Calculated properties

ScAgZrS₄ [Imma], neutral Ag vacancy defect (VAg), 28-atom cell, from the pure elements; PET-OMAD-S (machine-learned potential); formation enthalpy 0.97 eV
TiW [Pmmn], neutral W vacancy defect (VW) (next to 8 Ti and 6 W), 32-atom cell, Ti-rich; GGA-PBEsol; formation enthalpy 4.59 eV
GeS₂ [Fdd2], Mn substitutional on Ge (MnGe) (site 1 of 2), 1 in 12; LDA; net spin magnetic moment per cell 3 Bohr magnetons; maximum local spin moment 2.562 Bohr magnetons
ZrIr₂ [I4₁/amd], Ta substitutional on Zr (TaZr), 1 in 8; r²SCAN; electronic DOS in a window of about ±0.4 eV centered on the Fermi energy 0.525 states/eV per atom
Fe₃Al₄(100) surface [I4/mmm], 4.5 Å film; GGA-PBEsol; electronic DOS in a window of about ±0.2 eV centered on the Fermi energy 0.891 states/eV per atom; spin polarization near the Fermi level -38.61 %; maximum local spin moment 2.568 Bohr magnetons
Co₃NiSiGe [Pmn2₁]; r²SCAN (remark: doubtful); VRH shear modulus G 91.22 GPa; VRH-averaged elastic modulus E 238.0 GPa; Poisson's ratio (Hill) 0.304; polycrystalline longitudinal sound velocity 6.191 km/s; transverse wave speed cT in a polycrystalline solid 3.283 km/s; elastic-constant Debye temperature TD 491.3 K
NbVMo₂F₁₂ [I4/mmm]; r²SCAN (remark: not the ground state; doubtful: two programs disagree under PBEsol); cell volume per atom 16.8 Å³ per atom
ZrTi3Au4 [P4mm], Hf substituting for Zr, 1 in 4; HSE06; electronic DOS in a window of about ±0.4 eV centered on the Fermi energy 0.398 states/eV per atom
MnCoNi₂ [P4/mmm], vanadium substitutional on Mn, 1 in 8; r2SCAN+rVV10 (remark: doubtful); electronic DOS in a window of about ±0.4 eV centered on the Fermi energy 0.640 states/eV per atom; spin polarization near the Fermi level -36.56 %; net spin magnetic moment per cell 46.9 Bohr magnetons; maximum local spin moment 3.596 Bohr magnetons
YPd₂Si(100) surface [Pnma], 3.6 Å film; r²SCAN; electronic DOS in a window of about ±0.2 eV centered on the Fermi energy 0.659 states/eV per atom
Zr₂Ag₃ [I4/mmm]; BLYP; electronic DOS in a window of about ±0.4 eV centered on the Fermi energy 0.491 states/eV per atom
SrCuSb(112̄0) surface [P6₃/mmc], 4.5 Å film; optPBE-vdW (remark: doubtful: it includes the strain energy of another functional's geometry); specific surface energy 0.79 J m⁻²